DFT results

PBEsol on HSE06 geometries gives Ir on Al's site in wurtzite AlN (P63mc) (charge -2, spin 1, about C3v symmetry, nucleus: Al with 4 N at 1.87 to 1.90 Å, 5.16 Å from the atom with the most spin, mean of 6 alike) (remark: the isotropic part lacks core polarization) an a_iso(²⁷Al) of 1.55 MHz and a ²⁷Al anisotropic hyperfine constant b (A∥ = a + 2b) of 0.24 MHz.